DFT results

Q: What does GGA-PBEsol give for a neutral silicon-site vacancy in SiGe (space group Pmma) (simulation box of 32 atoms)?
A: The mean outward shift of the defect site's first shell of neighbours is -0.253 Å and the largest shift of a host atom is 0.354 Å.

Task: estimate the GGA-PBE result for neutral arsenic on the aluminum site in aluminum gallium arsenide (AlGa3As4) (space group Pm-3m) (simulation box of 32 atoms).
Answer: mean outward shift of the defect site's first shell of neighbours 0.029 Å and largest shift of a host atom 0.029 Å

Task: estimate the r²SCAN result for neutral antimony on the aluminum site in indium aluminum antimonide (InAlSb2) (space group P-4m2) (simulation box of 32 atoms).
Answer: mean outward shift of the defect site's first shell of neighbours 0.267 Å and largest shift of a host atom 0.268 Å

Q: What does GGA-PBE give for a neutral vanadium-site vacancy in vanadium aluminum oxide (V2AlO4) (space group I41/amd) (simulation box of 28 atoms)?
A: The mean outward shift of the defect site's first shell of neighbours is 0.097 Å and the largest shift of a host atom is 0.160 Å.

Q: What does r2SCAN+D3(BJ) give for a neutral Te-on-Se antisite (site 2 of 3) in Sb4Se3Te3 (space group P1) (30-atom cell)?
A: The mean outward shift of the defect site's first shell of neighbours is 0.043 Å and the largest shift of a host atom is 0.089 Å.

Task: estimate the GGA-PBEsol result for a neutral tin-site vacancy in tin germanide (Sn3Ge5) (space group P-43m) (simulation box of 32 atoms).
Answer: mean outward shift of the defect site's first shell of neighbours -0.561 Å and largest shift of a host atom 0.582 Å

Q: What does GGA-PBE give for a neutral Cu vacancy in TiCuAl4 (space group I-4m2) (24-atom cell)?
A: The mean outward shift of the defect site's first shell of neighbours is -0.015 Å and the largest shift of a host atom is 0.083 Å.

Q: What does GGA-PBEsol give for neutral germanium on the palladium site (site 1 of 2) in palladium nickel germanide (PdNiGe) (space group Pmn21) (simulation box of 24 atoms)?
A: The mean outward shift of the defect site's first shell of neighbours is 0.004 Å and the largest shift of a host atom is 0.208 Å.

Q: What does GGA-PBE give for neutral carbon on the nitrogen site in W2Cr2CN (space group P4mm) (simulation box of 24 atoms)?
A: The mean outward shift of the defect site's first shell of neighbours is -0.027 Å and the largest shift of a host atom is 0.051 Å.

Task: estimate the GGA-PBE result for a neutral chlorine-site vacancy in rock salt potassium chloride (space group Fm-3m) (simulation box of 32 atoms).
Answer: mean outward shift of the defect site's first shell of neighbours 0.029 Å and largest shift of a host atom 0.029 Å

Task: estimate the GGA-PBEsol result for a neutral barium-site vacancy in barium niobium titanium oxide (Ba2NbTiO6) (space group P4/mmm) (simulation box of 30 atoms).
Answer: mean outward shift of the defect site's first shell of neighbours 0.039 Å and largest shift of a host atom 0.164 Å

Q: What does PBE+D3(BJ) give for a neutral sulfur-site vacancy (site 8 of 8) in niobium tungsten molybdenum sulfide (NbW2MoS8) (space group P3m1) (simulation box of 36 atoms)?
A: The mean outward shift of the defect site's first shell of neighbours is 0.004 Å and the largest shift of a host atom is 0.093 Å.